Calculated properties

- PtNi4 [I4/m, No. 87]: r²SCAN lattice parameter a 5.678 Å, c 3.598 Å, ρ_calc 12.31 g/cm3, average nearest-neighbour interatomic distance 2.483 Å, average distance from Pt to its 12 nearest neighbors 2.553 Å